H-terminated Si(100)-(2×1), one H per dimer atom, etch step (*Si)Si(OH)3 + H2O2(g) → *Si(OH) + Si(OH)4(g) (H2O2 breaking the last Si-Si back bond; once the site has reacted with 2 H2O), 1.18 nm² cell by RPBE//r2SCAN+rVV10 (remark: not checked against measurements) → adsorption energy of the unreacted molecule (negative = exothermic) -0.12 eV, ΔE (separated reactants → separated products) -5.26 eV, reaction energy with products still adsorbed, relative to the separated reactants -5.21 eV, energy to desorb the gaseous product -0.05 eV
α-cristobalite SiO2(101) with 4.9 single silanols per nm², reaction O-SiMe3* + ZrCp(NMe2)3 → O-Zr(C5H5)(NMe2)2* + SiMe3(NMe2) (inhibitor's displacement; following O-H* + SiMe3(NMe2) → O-SiMe3* + HNMe2; the grafted Si is bonded to one O of the surface), 1.63 nm² cell by RPBE//r2SCAN+rVV10 (remark: not checked against measurements) → precursor-state adsorption energy before reaction (negative = bound) 0.52 eV, energy of the separated products relative to the separated reactants -0.13 eV, reaction energy for the lowest-energy site found, between separated reactants and separated products -0.21 eV, energy change from separated reactants to products still adsorbed on the surface 2.63 eV